Task: estimate the r²SCAN+SOC result for BaS3Sn in No. 63.
Answer: CBM effective mass 0.18 mₑ

Q: What does rev-vdW-DF2 give for Br2GeI in No. 12 (at 1 GPa)?
A: The CBM effective mass is 0.77 mₑ.